NaCa4Hg2TlC16 [P-3m1]
functional: r2SCAN+rVV10
net spin moment: 0.0 μ_B/atom